First-principles data

DD-RSH-CAM with spin-orbit coupling gives monoclinic GeSi₂Se₆ (C2/c) a calculated band gap Eg of 2.5 eV.